* monoclinic hafnia, substitutional iron impurity at the hafnium site, net spin 4 μB at charge 0 and 5 μB at charge -1: HISS (remark: the spin is unsure; the host also self-traps holes; such values missed their lab check) vertical photoionization energy for hole emission from charge state 0 2.14 eV